When Al3Pd2Ag2 in Imm2, orthorhombic is calculated with DFT (PBEsol) (remark: doubtful: the cell and its end members may not have kept one structure), the ΔH_mix relative to Ag4Al3 (Immm) and Pd4Al3 (Immm) is -28.35 meV atom⁻¹.
When Cr2AgScO8 in I-4m2, tetragonal is calculated with r2SCAN meta-GGA, the electron band mass is 1.37 mₑ.
We ran DFT (PBEsol) on RuCaO4 in I41/a, tetragonal (-0.5% biaxial strain in the (001) plane) and found that its maximum site-projected spin moment is 0.797 μ_B, its ΔE vs. the undeformed cell is 0.341 meV atom⁻¹ and its mean in-plane stress (negative in compression) is -0.867 GPa.
We ran r2SCAN meta-GGA on cesium dichlorobromide in R-3m, rhombohedral and found that its bulk modulus B is 13 GPa.
We ran DFT-LDA on CuBe5 in F-43m, cubic and found that its V/N is 8.1 Å³/atom.
We ran HSE06 hybrid DFT on BiCdBaH in P3m1, trigonal (on the lattice of BaMgBiH) and found that its average nearest-neighbor distance is 2.377 angstrom and its mean first-shell distance ⟨R⟩ for the Cd site is 1.907 angstrom.
We ran MS1 on AlRuSr2O6 in Fm-3m, cubic (+1.5% biaxial strain in the (001) plane) (remark: not the ground state) and found that its V/N is 11.8 Å³/atom.
When NbTaMo4 in Cmm2 is calculated with DFT (PBEsol) (remark: without LO-TO splitting), the highest Γ-point phonon frequency is 257 1/cm.
When rubidium hexafluororuthenate(V) in R-3m, rhombohedral is calculated with vdW-DF2, the total magnetic moment per atom is 0.38 Bohr magnetons per atom.
When CoPt2Al4 in R-3m (+2.4% biaxial strain in the (0001) plane) is calculated with r2SCAN meta-GGA, the strain along the (0001) plane normal is -1.580 %.
When ordered Zn0.25Hg0.75S in Amm2, orthorhombic is calculated with HISS, the V/N is 25.1 Å³/atom.
We ran SevenNet-l3i5 (machine-learned potential) on ZnCu2SiS2Se2 in Fmm2, orthorhombic (at 4 GPa) and found that its frequency of the lowest Γ-point optical mode (negative values denote imaginary frequencies) is 60.13 1/cm.
We ran r2SCAN meta-GGA on Ta2V2Si4Sb3P in I4mm and found that its density ρ is 8.126 g/cm³, its average nearest-neighbor distance is 2.619 angstrom, its a is 5.010 angstrom, its cell length c is 15.83 angstrom, its mean Sb–neighbor distance (4 nearest neighbors) is 2.771 angstrom and its mean P–neighbor distance (4 nearest neighbors) is 2.683 angstrom.
When Be2Mg2STe3 in P-4m2 is calculated with r2SCAN meta-GGA (remark: without LO-TO splitting), the highest Γ-point phonon frequency is 481 1/cm.
When CsRb2WO3F3 in R3 is calculated with PET-OMat-S (machine-learned potential), the Debye temperature from elastic constants is 203.4 K.
We ran r²SCAN+SOC on GaB3Sb4 in Pmm2 and found that its V/N is 20.4 Å³/atom.
When SnPdAu2 in I-4m2, tetragonal is calculated with TM, the formation energy is -0.26 eV atom⁻¹.
We ran TPSS on CuSr2O4 in I4/mmm, tetragonal and found that its DOS near EF (about ±0.2 eV) is 0.499 states/eV per atom.
When InAgAu2 in P4/mmm, tetragonal is calculated with DFT (PBEsol) (remark: without LO-TO splitting), the highest Γ-point phonon frequency is 148 1/cm.
When CuNiSr2P2 in P-6m2, hexagonal is calculated with HSE06 hybrid DFT, the DOS near EF (about ±0.2 eV) is 0.184 states/eV per atom, the VRH shear modulus G is 42.64 GPa, the polycrystalline Young's modulus (Hill) is 107.6 GPa, the elastic modulus C11 is 146.8 GPa, the elastic modulus C12 is 66.82 GPa and the elastic modulus C13 is 35.23 GPa.
When Sn5GeSiC3 in Cm, monoclinic is calculated with PET-MAD-S 1.6 (machine-learned potential), the VRH shear modulus G is 48.13 GPa, the polycrystalline Young's modulus (Hill) is 122.1 GPa, the maximum phonon frequency at Γ (simulation cell) is 588.5 1/cm, the ΔH_mix relative to Sn5GeSi4 (Imm2) and Sn5GeC4 (Imm2) is 82.91 meV atom⁻¹, the Voigt-Reuss-Hill Poisson ratio ν_VRH is 0.269 and the Vickers hardness (empirical model) is 7.267 GPa.
When Zn2TiSi in P4/mmm, tetragonal (-1% biaxial strain in the (001) plane) is calculated with DFT-LDA, the computed band-gap energy is 0.00 eV.
We ran DFT (PBEsol) on FeYSr2O6 in Fm-3m, cubic (remark: not the ground state) and found that its VRH shear modulus G is 62.27 GPa, its polycrystalline Young's modulus (Hill) is 164.6 GPa, its elastic modulus C11 is 288.8 GPa, its elastic modulus C12 is 85.97 GPa, its elastic modulus C44 is 44.44 GPa and its maximum site-projected spin moment is 2.266 μ_B.
We ran PET-OMAD-S+D3(BJ) (machine-learned potential) on Rb2NaInI4 in P2/m (remark: without LO-TO splitting) and found that its highest Γ-point phonon frequency is 126 1/cm.